Calculated properties

formula & symmetry & case & functional & result & experimental value \\
\hline
Na$_{2}$CuAlAs$_{2}$ & Ibam, orthorhombic & - & r2SCAN & net spin moment 0.00 μB/atom & - \\
CrWF$_{6}$ & Fm$\bar{3}$m, cubic & - & r2SCAN & computed minimum direct band gap 1.52 eV & - \\
PdSeS & P2$_{1}$, monoclinic & gap: HSE06, wavelength: 2000, thickness: 500 & r2SCAN+rVV10 with independent particles and HSE06's gap, at long wavelengths & independent-particle refractive index in the long-wavelength limit 3.33; Δn(ω→0) in the IPA 0.908 & - \\
SiO2 & C2221 & - & r2SCAN0 & computed energy band gap 8.61 eV & SiO2 (phase not stated): band gap 9.0 eV (indirect) \\
FeCoPd$_{2}$ & I4/mmm, tetragonal & - & r2SCAN & largest atomic magnetic moment 3.36 Bohr magnetons; μ$_{0M}$ 1.28 T; magnitude of the spin polarization at the Fermi level 43 %; lowest energy among non-FM spin configurations, referenced to FM 74 meV per magnetic atom & - \\
Y$_{3}$Fe$_{4}$Ni$_{2}$Ge$_{3}$Si$_{3}$ & Imm2, orthorhombic & double counting: fixed, kelvin: 600 & PBEsol+DMFT at 600 K with a fixed double counting, paramagnetic & band gap of the paramagnetic state from DMFT 0.0 eV; mass renormalisation factor within DMFT 1.6; electronic specific heat coefficient γ per formula unit from dynamical mean-field theory 39.5 mJ/(mol K²); largest PM-state long-lived site magnetic moment along one axis calculated with DMFT 0.8 Bohr magnetons; largest equal-time local moment ⟨m_z²⟩^(1/2) from dynamical mean-field theory (DMFT) 1.92 Bohr magnetons & - \\
Fe$_{2}$CrS$_{4}$ & Imma, orthorhombic & - & r2SCAN & largest atomic magnetic moment 3.31 Bohr magnetons; μ$_{0M}$ 0.24 T; magnitude of the spin polarization at the Fermi level 28 %; lowest energy among non-FM spin configurations, referenced to FM -196 meV per magnetic atom & - \\
Na$_{7}$Cr$_{2}$Cl$_{11}$ & C2, monoclinic & - & r2SCAN+U & heat of formation -1.81 eV/atom & - \\
Li$_{7}$Ag$_{5}$Se$_{6}$ & P$\bar{4}$m2, tetragonal & - & r2SCAN & V/N 19.4 Å3/atom & - \\
CaCuTeI & P3m1, trigonal & - & r2SCAN & net spin moment 0.00 μB/atom & - \\
TlPbBiF6 & Imm2 & - & r2SCAN & net spin moment 0.00 μB/atom & - \\
SrNi4PtSb3 & Amm2 & - & r2SCAN & heat of formation -0.41 eV/atom & - \\
Sr$_{2}$BN$_{2}$I & P6$_{3}$/mmc, hexagonal & - & HSE06 & computed minimum direct band gap 3.88 eV & - \\
K$_{3}$(BH$_{4}$)(B$_{12}$H$_{12}$) & R3, rhombohedral & - & GW (G0W0 from r2SCAN) & computed energy band gap 8.32 eV & - \\
AcTeF & P4/nmm, tetragonal & - & HSE06 & computed minimum direct band gap 1.85 eV & - \\
β-hafnium nitride iodide & - & - & r2SCAN+rVV10 & ρ 8.57 g/cm^3; decomposition energy ΔE$_{d}$ (compound minus competing phases) 41 meV atom⁻¹; E$_{coh}$ 5.95 eV/atom & - \\
LiPd$_{3}$NbTe$_{4}$ & P$\bar{4}$3m, cubic & - & PBE & net spin moment 0.00 μB/atom & - \\
La3Mn2Fe3O12 & R3 & - & PBE+U & heat of formation -2.52 eV/atom & - \\
VMnB$_{8}$ & P2$_{1}$2$_{1}$2, orthorhombic & - & PBE & modulus of rigidity (G) 245.9 GPa; modulus of elasticity 560 GPa & - \\
HfNiSi & Pnma, orthorhombic & - & r2SCAN & ρ 10.18 g/cm^3; decomposition energy ΔE$_{d}$ (compound minus competing phases) -45 meV atom⁻¹; E$_{coh}$ 6.14 eV/atom; DOS at E$_{F}$ 0.12 per eV per atom & - \\
CsKTe & Pnma, orthorhombic & - & HSE06 & computed minimum direct band gap 2.88 eV & - \\
AgCuF$_{4}$ & P2$_{1}$/c, monoclinic & - & r2SCAN & computed minimum direct band gap 0.89 eV & - \\
Rb$_{2}$NaAu$_{3}$Bi$_{2}$ & P2$_{1}$/m, monoclinic & - & r2SCAN+rVV10 & V/N 30.4 Å3/atom & - \\
LaNiAl$_{4}$ & Cmcm, orthorhombic & - & PBE & net spin moment 0.00 μB/atom & - \\
Hg$_{11}$Te$_{9}$ & P3m1, trigonal & - & r2SCAN & net spin moment 0.00 μB/atom & - \\
cadmium(II) fluoride (CdF$_{2}$) & P6$_{3}$/mmc, hexagonal & - & HSE06 & heat of formation -2.11 eV/atom & CdF2 (Fm-3m): formation enthalpy -2.42 eV/atom (298 K, fluorine bomb calorimetry) \\
cubic potassium bromoplatinate & Fm$\bar{3}$m, cubic & - & HSE06 & computed minimum direct band gap 2.03 eV & - \\
CdMnV$_{2}$O$_{6}$ & P2$_{1}$/m, monoclinic & - & PBE+U & V/N 16.0 Å3/atom & - \\
LiMgVO$_{4}$ & Cmcm, orthorhombic & - & PBE & heat of formation -2.53 eV/atom & - \\
IrTeBr & P3m1 & no spin & PBE & V/N 30.5 Å3/atom & - \\
dichromium pentafluoride (Cr$_{2}$F$_{5}$) & P$\bar{1}$, triclinic & - & r2SCAN+U & ρ 3.34 g/cm^3; decomposition energy ΔE$_{d}$ (compound minus competing phases) 27 meV atom⁻¹ & - \\
Pt4AlSi & P4/nmm & - & r2SCAN & V/N 15.7 Å3/atom & - \\